With a learned potential, on slabs that it relaxed and DFT didn't, we obtain for tetragonal Mn4SiBi2 in I4/mcm, no. 140 an area-weighted surface energy of the Wulff shape (MLIP-relaxed slabs, no DFT relaxation) of 0.85 J m-2, a surface area share of the dominant form in the equilibrium morphology (slabs relaxed by ML potential, not DFT) of 46 %, a Wulff shape flatness (MLIP-relaxed slabs, no DFT relaxation) of 1, an equilibrium morphology elongation (slabs optimised with an ML potential, not with DFT) of 1.24 and a sphericity Ψ of the Wulff construction from slabs optimized with a machine-learned interatomic potential and not with DFT of 0.93.
Calculations on trigonal Hf5BN3 in P3m1, no. 156 (face: (1 0 4)) with a learned potential, on slabs that it relaxed and DFT didn't yield an area-weighted surface energy of the Wulff shape (MLIP-relaxed slabs, no DFT relaxation) of 2.00 J m-2, a surface area share of the dominant form in the equilibrium morphology (slabs relaxed by ML potential, not DFT) of 92 %, a Wulff shape flatness (MLIP-relaxed slabs, no DFT relaxation) of 1, an equilibrium morphology elongation (slabs optimised with an ML potential, not with DFT) of 1.04, a sphericity Ψ of the Wulff construction from slabs optimized with a machine-learned interatomic potential and not with DFT of 0.83 and an area fraction of {104} facets in the Wulff shape (MLIP-relaxed slabs, no DFT relaxation) of 0.00 %.
With a learned potential, on slabs that it relaxed and DFT didn't, we obtain for NaB4P5 in P-4m2 an area-weighted surface energy of the Wulff shape (MLIP-relaxed slabs, no DFT relaxation) of 0.89 J m-2, a surface area share of the dominant form in the equilibrium morphology (slabs relaxed by ML potential, not DFT) of 64 %, a Wulff shape flatness (MLIP-relaxed slabs, no DFT relaxation) of 3.5, an equilibrium morphology elongation (slabs optimised with an ML potential, not with DFT) of 1 and a sphericity Ψ of the Wulff construction from slabs optimized with a machine-learned interatomic potential and not with DFT of 0.71.
Calculations on monoclinic CuCsTeS3 in C2/m, no. 12 with a learned potential, on slabs that it relaxed and DFT didn't yield an area-weighted surface energy of the Wulff shape (MLIP-relaxed slabs, no DFT relaxation) of 0.16 J m-2, a surface area share of the dominant form in the equilibrium morphology (slabs relaxed by ML potential, not DFT) of 38 %, a Wulff shape flatness (MLIP-relaxed slabs, no DFT relaxation) of 1.11, an equilibrium morphology elongation (slabs optimised with an ML potential, not with DFT) of 1.02 and a sphericity Ψ of the Wulff construction from slabs optimized with a machine-learned interatomic potential and not with DFT of 0.89.